InGaZnO4 (R3m) with S on 2.78% of the O sites (1.4×10²¹ cm⁻³) (crystal with Ga and Zn in separate layers, periodic array of neutral dopants, site beside 1 Ga and 3 Zn, at the undoped r2SCAN lattice, site symmetry m, no spin-orbit coupling) was studied in HSE06 on r²SCAN geometries (remark: not checked against measurements; another form is close in energy, and other methods may prefer it; the valence band edge is ill-defined), where its calculated center of gravity of the in-gap impurity band relative to the valence-band maximum equals 0.30 eV, its calculated E_min − E_VBM for the impurity band in the gap equals 0.17 eV, its calculated E_max(in-gap impurity band) − E_v equals 0.47 eV, its filling fraction of the dopant-induced band in the gap equals 100 %, its weight of the in-gap impurity states on the S site equals 31 % and its contribution of the atoms neighboring S to the in-gap impurity band equals 16 %.